Simulation summary

formula; space group; functional; result
F9Rb3Sc2; R-3c, No. 167; DFT-r2SCAN; VB1–VB2 splitting 0.00 eV
Cs2TcClF5; I4mm; r2SCAN shifted to the HSE06 gap; "direct-transition absorption onset at α = 1 × 10⁴ cm⁻¹ 4.30 eV; calculated onset–gap separation (E_onset − E_gap) 0.08 eV; direct-transition absorption onset at α = 10 × 10⁴ cm⁻¹ 5.80 eV; direct-transition absorption coefficient α(589 nm) 0.00 per μm; ideal solar cell efficiency η (thickness L = 0.5 μm, direct absorption) 0.0 %"